Calculated properties

Q: What does WC give for monoclinic V4C3 (C2/m, No. 12)?
A: The density of states within about 0.2 eV of the Fermi level is 0.575 states/eV per atom.

Q: What does DFT (r2SCAN) give for tetragonal RhLaP (I41md, No. 109) (under uniaxial strain of -0.8% in the [110] direction)?
A: The density of states within about 0.2 eV of the Fermi level is 0.517 states/eV per atom, the energy relative to the unstrained cell is 0.431 meV/atom and the uniaxial stress, positive in tension is -0.920 GPa.

Task: estimate the hybrid DFT (HSE06) result for trigonal Al3CuNiCo (P3m1, No. 156) ((11-20)-plane biaxial strain: +0.8%).
Answer: density of states within about 0.2 eV of the Fermi level 0.269 states/eV per atom

Task: estimate the DFT (PBEsol) result for rhombohedral AlV3Nb2 (R-3m, No. 166) (ε_biax = +2.4% in the (11-20) plane, all other strains zero).
Answer: density of states within about 0.2 eV of the Fermi level 1.078 states/eV per atom, energy relative to the unstrained cell 20.71 meV/atom and mean in-plane stress, positive in tension 8.737 GPa

Task: estimate the hybrid DFT (HSE06) result for tetragonal AlCaBa2 (P4mm, No. 99) (lattice fixed to that of Sr2CaAl).
Answer: density of states within about 0.2 eV of the Fermi level 1.002 states/eV per atom and mean Fermi velocity 2.918 10⁵ m/s

Task: estimate the hybrid DFT (HSE06) result for tetragonal NaSrBa2 (P4mm, No. 99) (lattice fixed to that of Ba2SrCa).
Answer: density of states within about 0.2 eV of the Fermi level 1.113 states/eV per atom and mean Fermi velocity 2.830 10⁵ m/s

Task: estimate the TM result for tetragonal Rh2BaAs2 (I4/mmm, No. 139) (lattice fixed to that of BaRh2P2).
Answer: density of states within about 0.2 eV of the Fermi level 0.517 states/eV per atom

Task: estimate the DFT (PBEsol) result for PdNi2AgIn2 (Cmmm).
Answer: density of states within about 0.2 eV of the Fermi level 0.612 states/eV per atom, shear modulus (Hill average) 41.89 GPa, Young's modulus (Hill average) 112.2 GPa, Poisson's ratio (Hill average) 0.339, longitudinal speed of sound in a polycrystal 4.394 km/s and transverse speed of sound in a polycrystal 2.170 km/s

Task: estimate the v2-sregTM result for Si4C3Ge (Pmm2) (at 6 GPa).
Answer: density of states within about 0.2 eV of the Fermi level 0.099 states/eV per atom

Q: What does DFT (r2SCAN) give for orthorhombic PtIrNiV (Pmmm, No. 47)?
A: The density of states within about 0.2 eV of the Fermi level is 0.766 states/eV per atom, the mean Fermi velocity is 3.519 10⁵ m/s, the spin polarisation near the Fermi level is 15.59 % and the largest spin moment on one atom is 0.871 μB.

Q: What does DFT (PBEsol) give for cubic Zn2AuHf (F-43m, No. 216)?
A: The density of states within about 0.2 eV of the Fermi level is 0.328 states/eV per atom and the mean Fermi velocity is 7.128 10⁵ m/s.

Task: estimate the HLE17 result for rhombohedral Zn2Au2Pd (R-3m, No. 166) ((0001)-plane biaxial strain: -1.5%).
Answer: density of states within about 0.2 eV of the Fermi level 0.234 states/eV per atom

Q: What does DFT (PBEsol) give for cubic AlYLuMg (F-43m, No. 216)?
A: The density of states within about 0.2 eV of the Fermi level is 0.553 states/eV per atom, the mean Fermi velocity is 3.959 10⁵ m/s, the shear modulus (Hill average) is 38.16 GPa, the Young's modulus (Hill average) is 94.56 GPa, the elastic constant C11 is 82.67 GPa and the elastic constant C12 is 49.16 GPa.

Task: estimate the hybrid DFT (HSE06) result for orthorhombic In2Rh (Cmc21, No. 36) (under uniaxial strain of -3% in the [001] direction).
Answer: density of states within about 0.2 eV of the Fermi level 0.286 states/eV per atom, energy relative to the unstrained cell 4.052 meV/atom and uniaxial stress, positive in tension -1.885 GPa

Task: estimate the hybrid DFT (HSE06) result for tetragonal AgW (P4/nmm, No. 129).
Answer: density of states within about 0.2 eV of the Fermi level 0.310 states/eV per atom

Task: estimate the LAK result for tetragonal IrBa2O4 (I4/mmm, No. 139) ([100]–[001] shear strain: +1.2%).
Answer: density of states within about 0.2 eV of the Fermi level 0.505 states/eV per atom

Q: What does WC give for trigonal Cu2AgPd3 (P-3m1, No. 164)?
A: The density of states within about 0.2 eV of the Fermi level is 0.486 states/eV per atom.

Q: What does SCAN give for orthorhombic InGaPBi (P2221, No. 17)?
A: The density of states within about 0.2 eV of the Fermi level is 0.058 states/eV per atom.

Task: estimate the DFT (PBEsol) result for tetragonal SnCuAu2 (P4/mmm, No. 123).
Answer: density of states within about 0.2 eV of the Fermi level 0.314 states/eV per atom, mean Fermi velocity 10.12 10⁵ m/s, shear modulus (Hill average) 18.34 GPa, Young's modulus (Hill average) 52.55 GPa, elastic constant C11 160.0 GPa and elastic constant C12 110.5 GPa

Task: estimate the DFT (r2SCAN) result for orthorhombic PbGe5Si2 (Pmm2, No. 25).
Answer: density of states within about 0.2 eV of the Fermi level 0.015 states/eV per atom

Task: estimate the vdW-DF3-opt2 result for MoSi2-type AlAu2.
Answer: density of states within about 0.2 eV of the Fermi level 0.235 states/eV per atom and mean Fermi velocity 11.75 10⁵ m/s

Task: estimate the DFT-LDA result for tetragonal AlV3 (P4/mmm, No. 123) ((100)-plane biaxial strain: -2.4%).
Answer: density of states within about 0.2 eV of the Fermi level 0.810 states/eV per atom and mean Fermi velocity 2.548 10⁵ m/s

Task: estimate the DFT (PBEsol) result for orthorhombic PdS2F (C2221, No. 20).
Answer: density of states within about 0.2 eV of the Fermi level 0.383 states/eV per atom, shear modulus (Hill average) 25.71 GPa, Young's modulus (Hill average) 70.05 GPa, Poisson's ratio (Hill average) 0.362, longitudinal speed of sound in a polycrystal 4.922 km/s and transverse speed of sound in a polycrystal 2.287 km/s

Q: What does OFR2 give for orthorhombic Ti2MoHfN4 (Pmm2, No. 25)?
A: The density of states within about 0.2 eV of the Fermi level is 0.486 states/eV per atom.

Task: estimate the hybrid DFT (HSE06) result for Mo (ε_biax = +1.6% in the (110) plane, all other strains zero).
Answer: density of states within about 0.2 eV of the Fermi level 0.450 states/eV per atom and mean Fermi velocity 9.360 10⁵ m/s

Task: estimate the DFT-LDA result for Y2C (P-3m1).
Answer: density of states within about 0.2 eV of the Fermi level 1.030 states/eV per atom and mean Fermi velocity 2.277 10⁵ m/s

Q: What does DFT (r2SCAN) give for CoAl4 (R-3m)?
A: The density of states within about 0.2 eV of the Fermi level is 0.418 states/eV per atom, the spin polarisation near the Fermi level is -23.61 % and the largest spin moment on one atom is 1.057 μB.

Q: What does hybrid DFT (HSE06) give for Pt?
A: The density of states within about 0.2 eV of the Fermi level is 1.414 states/eV per atom and the mean Fermi velocity is 5.026 10⁵ m/s.

Task: estimate the DFT (r2SCAN) result for cubic AlLa3 (Pm-3m, No. 221).
Answer: density of states within about 0.2 eV of the Fermi level 1.317 states/eV per atom, mean Fermi velocity 3.174 10⁵ m/s, shear modulus (Hill average) 20.41 GPa, Young's modulus (Hill average) 52.07 GPa, elastic constant C11 59.14 GPa and elastic constant C12 28.46 GPa

Task: estimate the AM05 result for orthorhombic AlLa2Si2 (Immm, No. 71) (lattice fixed to that of Y2AlSi2).
Answer: density of states within about 0.2 eV of the Fermi level 0.809 states/eV per atom

Q: What does WC give for orthorhombic InAg3 (Pmm2, No. 25) (remark: doubtful: the k-mesh, or the interpolation on it, may be too coarse)?
A: The density of states within about 0.2 eV of the Fermi level is 0.287 states/eV per atom.

Q: What does WC give for cubic Ru2LiSi (Fm-3m, No. 225) (lattice fixed to that of LiCo2Si)?
A: The density of states within about 0.2 eV of the Fermi level is 0.728 states/eV per atom and the mean Fermi velocity is 6.574 10⁵ m/s.